First-principles data

Q: What does PBEsol give for Nb$_5$V$_2$ in C2/m, No. 12?
A: The minimum interatomic distance is 2.614 Å.